{"formula": "orthorhombic O3Se", "sg": "Pnna, No. 52", "xc": "GGA-PBEsol", "remark": "doubtful", "mean electronic dielectric constant ε∞": 5.349, "direction-averaged n(0)": 2.313}
{"formula": "orthorhombic O3TiZn", "sg": "Pnma, No. 62", "case": "at the lattice parameters of ZnZrO3", "xc": "r²SCAN", "remark": "doubtful: a control may not isolate what it is meant to, or may not be quite as described", "mean electronic dielectric constant ε∞": 6.358}
{"formula": "tetragonal Al2CaTe4", "sg": "P4/nbm, No. 125", "case": "-0.5% isotropic strain within the (001) plane", "xc": "r²SCAN+D4", "mean electronic dielectric constant ε∞": 7.018, "direction-averaged n(0)": 2.649}
{"formula": "Cu6AsN", "sg": "Fm-3m", "xc": "SOGGA11", "remark": "doubtful", "mean electronic dielectric constant ε∞": 12.04, "direction-averaged n(0)": 3.470}
{"formula": "isokite (CaFMgO4P)", "experiment": "refractive index 1.594 (isokite, at 589 nm, monoclinic)", "xc": "r²SCAN+D4", "mean electronic dielectric constant ε∞": 2.623, "direction-averaged n(0)": 1.619}
{"formula": "tetragonal Ba4BiBrTe2", "sg": "I4/mmm, No. 139", "xc": "r²SCAN+D4", "remark": "doubtful", "mean electronic dielectric constant ε∞": 6.297, "direction-averaged n(0)": 2.509}
{"formula": "rhombohedral N2SiZn", "sg": "R3m, No. 160", "experiment": "N2SiZn (Pna21): refractive index 2.179 (film, at 676.4 nm, in the basal plane, TE min guided mode, assumed to be n_x)", "xc": "GGA-PBEsol", "remark": "doubtful", "mean electronic dielectric constant ε∞": 5.977, "κl,avg (300 K) [W/mK]": 56.37, "κL (⊥ c, 300 K) [W/mK]": 62.88, "c-axis component of the lattice thermal conductivity tensor at room temperature [W/mK]": 43.34, "directionally averaged lattice thermal conductivity at room temperature without isotope scattering [W/mK]": 64.74, "direction-averaged n(0)": 2.445}
{"formula": "InAlGaP3", "sg": "Cc", "xc": "r²SCAN", "mean electronic dielectric constant ε∞": 8.733, "direction-averaged n(0)": 2.955}